DFT results

BaSc<sub>5</sub>Ru<sub>4</sub> (P4/nmm) by r²SCAN -> γ (most stable face and termination) 0.29 J/m², electron work function for the energetically most favorable surface orientation and termination 2.30 eV
Pt<sub>2</sub>BrCl<sub>3</sub> (Cmc2<sub>1</sub>) by HSE -> V/N 31.2 Å3/atom